DFT results

Q: What does r2SCAN meta-GGA give for In3AlP2N2 in Imm2?
A: The average volume per atom is 19.1 Å3/atom.

Q: What does r2SCAN meta-GGA give for Ba2ZrTiO6 in P4/mmm, #123 (+2% [001] uniaxial strain) (remark: doubtful)?
A: The hole effective mass (harmonic mean over directions) is 1.440 m_0.